Simulation summary

r2SCAN+rVV10 predicts that a (20-1)-oriented surface of ordered Mg₀.₆Hg₀.₄Se (C2, no. 5) has a specific surface energy of 0.57 J/m2.
r2SCAN+rVV10 predicts that a (211)-oriented surface of ordered In₀.₇₅Ga₀.₂₅P (I-42m, no. 121) has a specific surface energy of 1.02 J/m2.
r²SCAN predicts that a (111)-oriented surface of Ag₂TeO₃ (P2₁/c, no. 14) has a specific surface energy of 0.37 J/m2.
r²SCAN predicts that a (11-1)-oriented surface of BaTeO₃ (P2₁/m, no. 11) has a specific surface energy of 0.30 J/m2.
r²SCAN gives the (0001) surface of BaZn(CO3)F2 (P63/m) a specific surface energy of 0.51 J/m2.
r2SCAN+rVV10 gives a (211)-oriented surface of Rb₂CdSnTe₄ (I-42m, no. 121) a specific surface energy of 0.38 J/m2.
r2SCAN+rVV10 predicts that the (210) surface of IrAsTe (P213) (remark: may be polar) has a specific surface energy of 1.72 J/m2.
r²SCAN predicts that a (110)-oriented surface of trirutile Cr₂TeO₆ has a specific surface energy of 1.25 J/m2.